Simulation summary

r²SCAN run on iridium trioxide (R-3c), neutral missing Ir atom (v(Ir)), 32-atom cell finished: density of states within about 0.4 eV of the Fermi level = 0.452 states/eV per atom
GGA-PBEsol run on ScNiSi3 (Cmmm), neutral interstitial Sc (Sc(i)), 50-atom cell finished: density of states within about 0.4 eV of the Fermi level = 0.241 states/eV per atom